Computed values

Task: estimate the HISS+SOC result for a (110) slab of Ba-Sr-Ca compound Ba$_4$Sr$_3$Ca$_2$ [C2/m] (film 12.5 angstroms in thickness).
Answer: work function 2.5 eV

Task: estimate the HSE06 result for Ti$_3$GaC (titanium gallium carbide) [C2/m].
Answer: density of states within about 0.2 eV of the Fermi level 0.477 states/eV per atom

Q: What does r²SCAN give for a (10$\bar{1}$0) slab of Fe-Pt compound FePt$_5$ [P$\bar{6}$2m] (film 4.1 angstroms in thickness)?
A: The net magnetic moment is 1.1 μB per atom.

Task: estimate the LDA result for ordered In$_{0.2}$Ga$_{0.8}$As$_{0.8}$Sb$_{0.2}$ (010) [Cm] (film 6.2 angstroms in thickness) (remark: doubtful: it includes the strain energy of another functional's geometry).
Answer: surface energy 0.8 J/m²